Calculated properties

- amorphous InGaZnO4, O atom (of a hydroxyl; neighbours Ga at 2.02 Å (which has 5 O), Zn at 2.02 Å (5 O), Ga at 2.08 Å (5 O); H at 0.970 Å; 0.97 Å from the defect) at interstitial H (charge +1; as a hydroxyl; nearest metals Ga at 2.4 Å, Ga at 2.7 Å, Zn at 2.7 Å, Ga at 2.8 Å and Ga at 3.2 Å): LAK on r2SCAN geometries (remark: such values missed their lab check; a learned potential made the glass; includes a lasting rearrangement of the glass) ¹⁷O QCC (C_Q) -6.57 MHz, EFG asymmetry parameter η 0.08